First-principles data

formula  system  theory  remark  E_ads (negative if bound) [eV]
CH3CH2OH adsorbed on Ru(0001) with a precoverage of 2.9 CH2CHCH2 nm⁻²  1.02 nm² of surface per periodic cell  rev-vdW-DF2  this method missed its lab check on clean surfaces  -0.61
Mo(N(CH3)2)4 on an Mo(321) slab with 5.4 Si per nm² preadsorbed  1.67 nm² of surface per periodic cell  rev-vdW-DF2  this method missed its lab check on clean surfaces  -1.28